Computed values

DFT (r2SCAN) run on Er2Os2Al (space group Immm), (001) surface finished: work function Φ = 2.39 eV
r2SCAN, from the Fermi surface run on LiHf2Al5 (space group Pbam, orthorhombic) finished: average plasma frequency = 4.94 eV
hybrid DFT (HSE06) run on ZnBeSi2N4 (space group P2_1, monoclinic) finished: calculated lowest direct bandgap = 6.04 eV, density ρ = 4.16 g/cm3, ΔE vs. competing phases = 43 meV/atom
DFT (r2SCAN) run on SrZrN2 (space group R-3m, rhombohedral) finished: bulk modulus K = 162 GPa